Computed values

* tetragonal Pb<sub>2</sub>NbSnO<sub>6</sub> in P4/mmm: MACE-MPA-0 (machine-learned potential) lowest optical-branch frequency at the BZ center (negative for an imaginary mode) -83.26 cm-1